DFT results

According to r²SCAN, a two-dimensional crystal of Bi2Sb4Se9 has a formation energy of -0.30 eV per atom.